crystal & symmetry & case & method & density of electronic states g(E) within roughly 0.2 eV on either side of the Fermi level [states/eV per atom] & spin polarization ratio near the Fermi energy [%] & largest single-site spin moment (m_max) [μ_B] \\
\hline
TiV2Se6 & C2/m & sheet, 2 layers & rVV10 & 0.389 & 30.83 & 1.062 \\